Computed values

Formula	Symmetry	Functional	Result
ordered LaIn0.5Ga5.5	Cm	PET-OMat-S (machine-learned potential)	maximum phonon frequency at Γ (simulation cell) 228.3 cm^-1
zinc-blende GeC	F-43m	WC	maximum phonon frequency at Γ (simulation cell) 754.2 cm^-1; ΔE_mix vs. Fd-3m Ge and Fd-3m C 374.5 meV/atom
ordered InSb0.75As0.25	P-43m	PET-OMAD-S (machine-learned potential)	maximum phonon frequency at Γ (simulation cell) 193.0 cm^-1; InSb–InAs mixing energy (F-43m endmembers as reference) 11.65 meV/atom
Li4Br3Cl	Pm-3m	r2SCAN	maximum phonon frequency at Γ (simulation cell) 223.7 cm^-1; LiCl–LiBr mixing energy (Fm-3m endmembers as reference) 11.18 meV/atom
cubic perovskite KZnF3	-	PBE	maximum phonon frequency at Γ (simulation cell) 492.3 cm^-1
ordered Al0.5Ga0.5As	P3m1	PBEsol	maximum phonon frequency at Γ (simulation cell) 354.1 cm^-1
Ge2BiSbTe5	Cm	PET-OMat-S (machine-learned potential)	maximum phonon frequency at Γ (simulation cell) 168.3 cm^-1
Zr3SiGe2N8	C2	PET-OMat-S+D3(BJ) (machine-learned potential)	maximum phonon frequency at Γ (simulation cell) 833.3 cm^-1